First-principles data

[r2SCAN+rVV10] BaSe3 (space group P4mm): d_NN(Se–Se) = 2.65 angstrom, Ba–Se nearest-neighbor distance = 3.37 angstrom
[DFT (r2SCAN)] FeIr (space group Cm): Fe–Ir nearest-neighbor distance = 2.55 angstrom
[DFT (r2SCAN)] Tm5S7 (space group C2/m): Tm–S nearest-neighbor distance = 2.63 angstrom
[DFT (r2SCAN)] Cs3NaHg2F9 (space group P-3m1): Hg–F nearest-neighbor distance = 2.20 angstrom, Na–F nearest-neighbor distance = 2.29 angstrom, Cs–F nearest-neighbor distance = 3.15 angstrom